Calculated properties

We ran r2SCAN+rVV10, for the best-conducting or the mean polarisation on ThGeS (space group P4/nmm) (remark: above a zero of ε1 at 1.61 eV that is too damped to count) and found that its lowest plasmon energy for the electric field along the most conductive direction or averaged over directions is 16.88 eV.

We ran PBEsol, for the best-conducting or the mean polarisation on Nb2In7C (space group R-3m) (wavelength: 633, thickness: 10) and found that its lowest plasmon energy for the electric field along the most conductive direction or averaged over directions is 12.77 eV.

When BaIn<sub>4</sub>P (space group Cmcm) is calculated with r2SCAN, for the best-conducting or the mean polarisation, the lowest plasmon energy for the electric field along the most conductive direction or averaged over directions is 10.94 eV.

When YNiSi<sub>2</sub> (space group Cmcm) is calculated with r2SCAN, for the best-conducting or the mean polarisation (remark: above a zero of ε1 at 1.82 eV that is too damped to count), the lowest plasmon energy for the electric field along the most conductive direction or averaged over directions is 16.98 eV.

We ran r2SCAN, for the best-conducting or the mean polarisation on KBaTa<sub>2</sub>O<sub>6</sub> (space group Fm-3m) and found that its lowest plasmon energy for the electric field along the most conductive direction or averaged over directions is 1.90 eV.

We ran r2SCAN+rVV10, for the best-conducting or the mean polarisation on ordered Sr<sub>0.5</sub>Ca<sub>0.5</sub>CuSb<sub>2</sub> (space group P4mm) and found that its lowest plasmon energy for the electric field along the most conductive direction or averaged over directions is 2.51 eV.

When NiAs-type ZrTe (space group P6<sub>3</sub>/mmc) is calculated with r2SCAN+rVV10, for the best-conducting or the mean polarisation (remark: above a zero of ε1 at 0.41 eV that is too damped to count), the lowest plasmon energy for the electric field along the most conductive direction or averaged over directions is 18.11 eV.

We ran r2SCAN, for the best-conducting or the mean polarisation on Y3In (space group Pm-3m) and found that its lowest plasmon energy for the electric field along the most conductive direction or averaged over directions is 12.62 eV.

When Chevrel-phase NaMo<sub>6</sub>Se<sub>8</sub> is calculated with r2SCAN, for the best-conducting or the mean polarisation (remark: above a zero of ε1 at 0.23 eV that is too damped to count), the lowest plasmon energy for the electric field along the most conductive direction or averaged over directions is 21.60 eV.

We ran r2SCAN, for the best-conducting or the mean polarisation on K9Ca3Rh4Si4 (space group P4/nmm) and found that its lowest plasmon energy for the electric field along the most conductive direction or averaged over directions is 4.61 eV.

We ran PBEsol, for the best-conducting or the mean polarisation on CaTl<sub>2</sub>Pb (space group I4/mmm) (wavelength: 633, thickness: 10) and found that its lowest plasmon energy for the electric field along the most conductive direction or averaged over directions is 10.20 eV.

We ran r2SCAN+rVV10, for the best-conducting or the mean polarisation on ZrHSe (space group P-6m2) (remark: above a zero of ε1 at 2.30 eV that is too damped to count) and found that its lowest plasmon energy for the electric field along the most conductive direction or averaged over directions is 3.22 eV.

When Cs<sub>2</sub>Au<sub>3</sub> (space group Immm) is calculated with r2SCAN+rVV10, for the best-conducting or the mean polarisation, the lowest plasmon energy for the electric field along the most conductive direction or averaged over directions is 14.24 eV.

When ScRh6P4 (space group P-6) is calculated with r2SCAN, for the best-conducting or the mean polarisation, the lowest plasmon energy for the electric field along the most conductive direction or averaged over directions is 22.67 eV.

When Zr<sub>2</sub>SiSb<sub>3</sub> (space group P4/nmm) is calculated with r2SCAN+rVV10, for the best-conducting or the mean polarisation, the lowest plasmon energy for the electric field along the most conductive direction or averaged over directions is 17.19 eV.

When CuGaAl (space group F-43m) is calculated with r2SCAN, for the best-conducting or the mean polarisation (remark: above a zero of ε1 at 1.96 eV that is too damped to count), the lowest plasmon energy for the electric field along the most conductive direction or averaged over directions is 15.08 eV.

We ran r2SCAN, for the best-conducting or the mean polarisation on CuBe<sub>2</sub> (space group Fd-3m) and found that its lowest plasmon energy for the electric field along the most conductive direction or averaged over directions is 19.23 eV.